{"compound": "Si", "space_group": "Fd3̄m", "system": "periodically ordered alloy containing 1 Se_Si per 16 Si lattice sites, charge-neutral Si₁₅Se cell with R3m symmetry", "method": "DFT (r2SCAN)", "remark": "a metastable form, as the cell has a lower one with no load; good to about 1 Å³", "solute-induced change in volume ΔV per atom of selenium, referenced to the pure matrix [Å^3]": 3.3}